Co₃FeNi₄ (Immm), constrained to the FePt₃Ni₄ lattice by DFT-PBEsol -> net magnetization 1.33 μB per atom
Mn₄NbO₉Ta (P3c1) by DFT (r2SCAN) -> max. atomic spin moment ms 4.515 μ_B
Ag₂CdSe₃SnTe (Cm) by PET-OMat-S (machine-learned potential) -> volume per atom 30.3 Å³/atom
NiCu3Ru5 (Imm2), +0.5% biaxial strain in the (001) plane by DFT (r2SCAN) -> theoretical VBM–CBM gap 0.00 eV
Al₂CoPd₆ (Fmmm), +2% equibiaxial strain in (001), other strain components zero by DFT (r2SCAN) (remark: doubtful: the cells may be in different spin or electronic states, so their differences needn't come from the stated change) -> average DOS within approximately ±0.2 eV of the Fermi level 0.520 states/eV per atom, spin polarization near EF -43.20 %, max. atomic spin moment ms 2.117 μ_B
Cl₈I₃Sb (P1̄) by PBEsol+D3(BJ) -> conduction-band effective mass 1.88 mₑ
Nb₃S₈V (P6̄m2) by HSE06+D3(BJ) -> volume per atom 17.7 Å³/atom
Si₂Te (Cmcm) by mBEEF (remark: doubtful: it includes the strain energy of another functional's geometry) -> formation enthalpy 0.01 eV/atom
Co2AlSi2 (P-3m1), -2% biaxial strain in the (0001) plane by revTPSS -> average DOS within approximately ±0.2 eV of the Fermi level 0.270 states/eV per atom
AlInTe₂ (R3̄m) by WC -> average DOS within approximately ±0.2 eV of the Fermi level 0.198 states/eV per atom, ⟨vF⟩ 6.900 10⁵ m/s
HNiSe₂ (Pmn2₁), constrained to the HNiS₂ lattice by BEEF-vdW -> average DOS within approximately ±0.2 eV of the Fermi level 0.323 states/eV per atom
Ti2TaV3C4 (P-3m1) by optB88-vdW+SOC -> net magnetization 0.18 μB per atom
Cr₃Ge₂V₃ (Pmm2), [010]–[001] shear strain: +1.5% by DFT-PBEsol -> average DOS within approximately ±0.2 eV of the Fermi level 0.475 states/eV per atom, E_strained − E_unstrained 1.036 meV per atom, shear stress τ 1.805 GPa
Cr2B (Fddd), +3.6% biaxial strain in the (001) plane, other dimensions held by SOGGA -> average DOS within approximately ±0.4 eV of the Fermi level 0.884 states/eV per atom
BaGe₂O₃ (C2/c), P = 2 GPa by DFT-PBEsol -> photon energy at which the absorption coefficient reaches 10 μm⁻¹ 2.322 eV, reflectivity R(λ = 589 nm) 22.43 %, index of refraction at 589 nm 2.740, Im(ñ) at 589 nm 0.376, index of refraction at 193 nm 1.868, Im(ñ) at 193 nm 0.974
Cl₂O₃S₂Sn (P3₁21) by DFT (LDA) (remark: doubtful: it relaxed to a cell whose proportions differ from the given one's by over 8%) -> theoretical VBM–CBM gap 0.04 eV